Calculated properties

Calculations on tetragonal LuCo<sub>4</sub>B<sub>4</sub> (P4<sub>2</sub>/nmc) (NSP calculation) with r2SCAN yield a crystal density of 8.97 g/cc, a cohesion energy of 5.76 eV per atom and a DOS at the Fermi level of 0.58 per eV per atom.
With r2SCAN, we obtain for triclinic Cu<sub>2</sub>B<sub>2</sub>O<sub>5</sub> (P-1) a volume of 9.8 A^3/atom.